Calculated properties

Formula; Space group; Case; Functional; Remark; Result
VNi2Si2; No. 139; -; DFT-PBEsol; without LO-TO splitting; highest zone-center phonon frequency 589 cm⁻¹
In2PbZrO6; R3; -; SevenNet-l3i5+D3(BJ) (machine-learned potential); -; volume 14.1 Å³ per atom
Ta2Ni7; No. 12; -; SevenNet-l3i5 (machine-learned potential); -; formation energy -0.30 eV per atom
Sn3Si4Ge7; R3m; R3m order with 43% unlike pairs; DFT-PBEsol; -; energy relative to the R3m order with 29% unlike pairs -0.051 meV/atom
2H-NbS2; P63/mmc; -; r²SCAN+D3(BJ); -; volume 19.1 Å³ per atom
Rb2Ga2PbSn; No. 99; -; PBEsol+D3; doubtful; density of states within about 0.2 eV of the Fermi level 0.418 states/eV per atom
Sc4RhCo2Hg; No. 166; (0001) plane strained biaxially by +1.2%; DFT-PBEsol; -; net magnetic moment 0.07 μB per atom
NaTlZn2P2; No. 164; -; DFT (LDA); doubtful; hole mass (harmonic mean over directions) 0.206 m_e